Calculated properties

monoclinic VOF3 (P21/c) was studied in r2SCAN+rVV10, where its average phonon frequency of the V atoms equals 386 cm-1, its average phonon frequency of the O atoms equals 455 cm-1 and its average phonon frequency of the F atoms equals 330 cm-1.
trigonal AlSiP (P3m1) was studied in r2SCAN, where its high-frequency edge of the phonon DOS equals 504 cm-1, its highest longitudinal-optic mode frequency at the Brillouin zone centre equals 504 cm-1, its mean vibrational frequency equals 316 cm-1, its Debye temperature from the mean phonon frequency equals 606 K, its maximum phonon gap equals 0 cm-1 and its ZPE equals 58.7 meV per atom.
Within r2SCAN, triclinic In2MnBiS6 (P-1) is found to have a mean force-constant self-term for Bi of 101 N/m, a mean force-constant self-term for Mn of 119 N/m, a mean force-constant self-term for In of 146 N/m and a mean force-constant self-term for S of 108 N/m.
rhombohedral AlIn3O6 (R-3) (temp. 600 K) was studied in r2SCAN, where its phonon frequency below which 50% of the heat is carried for a grain size of 100 nm equals 72 cm-1 and its phonon frequency below which 90% of the heat is carried for a grain size of 100 nm equals 164 cm-1.
monoclinic MoNdBa2O6 (C2/m) was studied in r2SCAN+U (remark: has imaginary modes; without LO-TO splitting), where its ω_max(Γ) equals 780 cm-1.
Within r2SCAN, trigonal Dy2O2S (P-3m1) is found to have a Dy root mean square displacement (1D RMSD) at 0 K of 0.029 Å, an O root mean square displacement (1D RMSD) at 0 K of 0.053 Å and a S root mean square displacement (1D RMSD) at 0 K of 0.048 Å.
P-type carriers in orthorhombic Li2NaAsO4 (Pmn21) was studied in HSE06 + SOC (remark: The holes are so heavy that they may hop rather than move in bands, which the calculation assumes), where its S (900 K, doping 1e+18 cm⁻³) equals 895 μV K⁻¹, its S (900 K, doping 1e+19 cm⁻³) equals 697 μV K⁻¹, its S (900 K, doping 1e+20 cm⁻³) equals 499 μV K⁻¹ and its S (900 K, doping 1e+21 cm⁻³) equals 302 μV K⁻¹.
chalcopyrite ZnGeSb2 was studied in HSE06 + SOC, where its intrinsic conductivity per unit relaxation time (σ/τ) at room temperature equals 0.00011 ×10¹⁸ per Ω m s, its intrinsic conductivity per unit relaxation time (σ/τ) at T = 600 K equals 0.041 ×10¹⁸ per Ω m s and its intrinsic conductivity per unit relaxation time (σ/τ) at T = 900 K equals 0.41 ×10¹⁸ per Ω m s.